HF2⁻-mediated Si–N bond breaking in the SiF3-NHSiF3 cluster model of silicon nitride in water, extra explicit waters: 3, etchant: 1 M, mechanism: associative by ωB97M-V/SMD//B3LYP-D4 (remark: this method missed its lab check) -> ΔG_RC relative to isolated reactants (T = 25 °C) 19.1 kJ/mol, first transition-state free energy referenced to the reactants at infinite separation (silicon–oxygen bond formation, 25 °C) 21.9 kJ/mol, ΔG for forming the first intermediate, an adduct, from the separate reactants at 25 °C -19.8 kJ/mol, second-intermediate free energy referenced to the free reactants (adduct, 25 °C) -26.9 kJ/mol, relative Gibbs energy of transition state 3 (Si-F formation and 2 H transfers, separated reactants = 0, 25 °C) 8.8 kJ/mol, relative free energy ΔG of the adduct INT3 at 25 °C with the separated reactants as reference -29.7 kJ/mol